| formula | case | theory | remark | nearest-neighbour Co_ads–Si_surf distance [angstrom] | minimum Co-Co bond length between adsorbate and surface [angstrom] | nearest-neighbour N_ads–Si_surf distance [angstrom] | nearest-neighbour N_ads–Co_surf distance [angstrom] | r_max(C–C), adsorbate-internal bonds [angstrom] | longest carbon-nitrogen bond length in the adsorbate [angstrom] |
|---|---|---|---|---|---|---|---|---|---|
| Co(iPr-amd)2 adsorbed on Co/Si-terminated CoSi(100) precovered with 2.6 CH3 per nm² | 1.56 nm² cell, iPr-amd: N,N'-diisopropylacetamidinate | rev-vdW-DF2 | a bond is so stretched that an adsorbate may be little more than its pieces | 2.23 | 2.51 | 1.87 | 2.02 | 1.55 | 1.50 |